ScGe2SbSe5 in P3m1 by LDA → E_f -0.65 eV per atom
Cd₃S₂Se in Cm, monoclinic by PBE → E_f -0.63 eV per atom
AgCuIn₄ in I422, tetragonal, +1% uniaxial strain along [001] by PET-MAD-S 1.6 (machine-learned potential) → E(ε) − E(0) 0.352 meV atom⁻¹, longitudinal stress in uniaxial tension (+) or compression (−) 0.511 GPa
Ge₂SiN₄ in P2₁/m, monoclinic, -2.4% biaxial strain in the (010) plane, other dimensions held by PBE0@PBE → calculated bandgap 5.21 eV
BaAl₂HfO₆ in R32, rhombohedral by PBEsol → calculated bandgap 3.16 eV
La₂RuAlO₆ in P4/mmm, tetragonal, at 12 GPa by PBEsol → volume per atom 10.9 Å3/atom
Ba₃HfZr₂O₉ in Cmmm, orthorhombic by PBE → calculated direct gap Eg,dir 3.528 eV
FeNbTe₄ in Pm, monoclinic by LDA → calculated bandgap 0.00 eV
Ca₂CuFeO₄ in P4/mmm, tetragonal, +3.6% biaxial strain in the (001) plane, other dimensions held by PBEsol → calculated bandgap 0.00 eV
hexagonal-diamond Ge, +4.5% shear strain between [1-100] and [0001] by PBE → wavenumber of the lowest-lying optical phonon at the Brillouin zone centre (negative if imaginary) 51.76 cm⁻¹
hexagonal Mn₅Si₃ in P6₃/mcm, hexagonal by MS2 → net magnetization 1.65 Bohr magnetons per atom
BaLaFe₂O₆ in Fm-3m, cubic, spins ferromagnetic by LDA → net magnetization 0.63 Bohr magnetons per atom